Calculations on HfTiSi4 (space group C2/m) with r2SCAN yield a mean distance from the Hf site to its 14 nearest neighbours of 2.915 Å.